At the hybrid DFT (HSE06) level, a fluorine interstitial (F_i) in quartz (silica) [#154] (charge 0, spin 1/2, about C1 symmetry, nucleus: O with 2 Si at 1.60 to 1.62 Å, 2.57 Å from the atom with the most spin) shows a principal ¹⁷O hyperfine value (smallest in size) of -5.38 MHz, a principal ¹⁷O hyperfine value (middle in size) of -5.54 MHz, a principal ¹⁷O hyperfine value (largest in size) of -24.1 MHz and a core-polarization part of the isotropic ¹⁷O hyperfine coupling of 4.75 MHz. At the hybrid DFT (HSE06) level, substitutional sulfur on the oxygen site (SO) in monoclinic hafnium oxide (charge +3, spin 1/2, on the O site with 3 Hf at a mean 2.08 Å, about C1 symmetry, nucleus: O with 1 S at 1.70 Å and 3 Hf at 2.21 to 2.33 Å, 1.7 Å from the atom with the most spin) (remark: this charge is never the stable one) shows a principal ¹⁷O hyperfine value (smallest in size) of 1.32 MHz, a principal ¹⁷O hyperfine value (middle in size) of 4.75 MHz, a principal ¹⁷O hyperfine value (largest in size) of -72.7 MHz and a core-polarization part of the isotropic ¹⁷O hyperfine coupling of 19.7 MHz.